Compound; Space group; System; Method; Remark; Calculated HOMO-LUMO gap [eV]
InGa5As3Sb3; Pmm2, #25; neutral arsenic-on-antimony antisite defect (AsSb) (site 1 of 3), calculated in a cell of 24 atoms; DFT (LDA); -; 0.028
H2CuFe2As2O10; P-1, #2; tin-on-arsenic substitution (SnAs), substitution level 1/4; WC; "not the ground state; doubtful"; 0.058